AgPt2Zn (I-4m2)
functional: r²SCAN
resistivity–mean free path product in the basal plane: 14.14 10⁻¹⁶ Ω m²
(ρλ)_c: 8.098 10⁻¹⁶ Ω m²

MgPtP (P-6m2), on the lattice of MgNiP
functional: r²SCAN
resistivity–mean free path product in the basal plane: 8.305 10⁻¹⁶ Ω m²
(ρλ)_c: 17.46 10⁻¹⁶ Ω m²

HfPdNi (I4mm)
functional: r2SCAN+rVV10
resistivity–mean free path product in the basal plane: 8.379 10⁻¹⁶ Ω m²
(ρλ)_c: 19.21 10⁻¹⁶ Ω m²

TiIrRhIn (I-4m2)
functional: GGA-PBEsol
resistivity–mean free path product in the basal plane: 69.30 10⁻¹⁶ Ω m²
(ρλ)_c: 5.841 10⁻¹⁶ Ω m²
Poisson's ratio (Voigt–Reuss–Hill average): 0.315
v_L (polycrystal): 5.220 km s⁻¹
polycrystalline transverse sound velocity: 2.712 km s⁻¹
Debye temperature from elastic constants: 363.7 K